Simulation summary

CsBrI6 (space group R-3m) by PBEsol -> calculated smallest direct gap 0.908 eV
Sr$_{2}$Ni$_{3}$ZnGa$_{4}$ (space group P$\bar{4}$m2, No. 115) by r2SCAN -> density of states within about 0.2 eV of the Fermi energy 0.624 states/eV per atom, G$_{VRH}$ 25.57 GPa, VRH-averaged elastic modulus E 69.35 GPa, elastic constant C$_{11}$ 129.2 GPa, elastic constant C$_{12}$ 36.85 GPa, elastic constant C$_{13}$ 73.63 GPa
Ge2Ga2Te5 (space group P-3m1), -1% biaxial strain in the (0001) plane by optB88-vdW -> density of states within about 0.2 eV of the Fermi energy 0.362 states/eV per atom
ordered In$_{0.8}$Ga$_{0.2}$P$_{0.6}$As$_{0.4}$ (space group Imm2, No. 44) by HSE06 -> calculated smallest direct gap 0.956 eV, median photon energy hν for optical transitions 4.619 eV
ordered VMoSe$_{0.5}$Te$_{3.5}$ (space group P3m1, No. 156) by LDA -> total magnetic moment per atom 0.12 μB/atom
MoSn$_{2}$S$_{4}$Se$_{2}$ (space group P$\bar{3}$m1, No. 164) by PBEsol+DMFT -> largest long-lived d-shell local moment in the paramagnetic state 0.776 Bohr magnetons, largest instantaneous d-shell magnetic moment 2.006 Bohr magnetons, m*/m$_{band}$ 1.667
Ba$_{3}$SiS$_{4}$O (space group R3m, No. 160), pressure: 1.5 GPa by MVS -> calculated E$_{g}$ 3.53 eV
Li$_{2}$MnCl$_{4}$ (space group I$\bar{4}$2m, No. 121), (001) in-plane biaxial strain of +0.8% by PBEsol -> cell parameter a 5.583 Å, lattice parameter c 10.56 Å, crystallographic density D$_{x}$ 2.125 g/cm^3, mean nearest-neighbour distance 2.340 Å, smallest first-neighbour distance of lithium 2.366 Å, longest center-to-vertex distance in the Li coordination polyhedron 2.366 Å
Ni6SiGe (space group R-3m), +1.5% uniaxial strain along [0001], other dimensions held by r2SCAN -> mean nearest-neighbour distance 2.460 Å, smallest first-neighbour distance of nickel 2.455 Å, longest center-to-vertex distance in the Ni coordination polyhedron 2.544 Å
Y4SnGeSe2 (space group P2/m) by r2SCAN -> average volume per atom 26.2 Å³/atom
Pb$_{3}$SnSe$_{4}$ (space group Cmmm, No. 65) by GFN1-xTB (tight binding) -> B$_{0}$ 99 GPa
Zr2Ni3Cu3 (space group R32) by r2SCAN -> average volume per atom 13.7 Å³/atom
antimony selenide iodide (space group P6$_{3}$mc, No. 186) by r²SCAN+D4 -> ΔE$_{f}$ -0.43 eV/atom [measured: SbSeI (Pnma): formation enthalpy = -22.3 kcal/mol (vapour pressure measurement)]
Mo3Co3Ru2 (space group Pmm2) by r2SCAN -> spin polarization near the Fermi level -33.86 %, largest atomic spin magnetic moment 2.046 Bohr magnetons
Hf$_{6}$SiGe$_{5}$ (space group C2, No. 5) by SevenNet-l3i5 (machine-learned potential) -> G$_{VRH}$ 49.70 GPa, VRH-averaged elastic modulus E 131.9 GPa, isotropic Poisson ratio (VRH) 0.327, longitudinal sound velocity v$_{l}$ (polycrystalline) 4.186 km/s, v$_{t}$ (polycrystal) 2.123 km/s, Θ$_{D}$ (elastic) 268.6 K
BaIrGa2 (space group Cmmm) by SevenNet-0 (machine-learned potential) -> G$_{VRH}$ 7.82 GPa, VRH-averaged elastic modulus E 22.43 GPa, energy relative to the Cmcm phase 85.10 meV per atom, isotropic Poisson ratio (VRH) 0.433, longitudinal sound velocity v$_{l}$ (polycrystalline) 2.860 km/s, v$_{t}$ (polycrystal) 0.982 km/s